DFT results

NaBaP<sub>3</sub>O<sub>9</sub> (space group P2<sub>1</sub>2<sub>1</sub>2<sub>1</sub>, orthorhombic) was studied in DFT-r2SCAN, where its absolute value of the nuclear quadrupole coupling constant of barium equals 42.4 MHz and its position of the highest-frequency peak in the barium NQR spectrum equals 23.8 MHz. Within DFT-r2SCAN, LiCe<sub>2</sub>HfS<sub>5</sub> (space group Cmc2<sub>1</sub>, orthorhombic) is found to have an absolute value of the nuclear quadrupole coupling constant of hafnium of 1147 MHz and a position of the highest-frequency peak in the hafnium NQR spectrum of 246 MHz.